Te (tellurium) in P212121; vdW-DF3-opt1 (remark: doubtful: it includes the strain energy of another functional's geometry); energy relative to the P41 structure: -25.60 meV/atom